{"compound": "T-phase (P42/nmc) HfO2 (100) film with 8 layers of metal ions and vacuum on both sides", "system": "hkl in the 3.6 × 3.6 × 5.2 Å cell setting, 4 H2O/37 Å² adsorbed on each face", "method": "r²SCAN on r²SCAN+rVV10 geometries", "remark": "the same calculation in r2SCAN+rVV10 missed its lab check; it may have no barrier to the lower form; rough, as the bare film leaves this phase; only metastable", "energy change from the bare film (per H2O taken up, negative if favorable) [eV]": -1.082}
{"compound": "Pca2_1 ZrO2 (001) slab in vacuum (3 cation layers)", "system": "P ∥ c, F⁻(ads) on the P+ face and substitutional F_O on the P− face, 1 of each per 27 Å² cell", "method": "one-shot HSE06 on r²SCAN+rVV10 orbitals and geometries", "remark": "not checked against measurements; rough, as the bare film leaves this phase", "energy change from the bare film (per pair of charges put on the faces, taking up HF and giving off H2O, negative if favorable) [eV]": -1.086}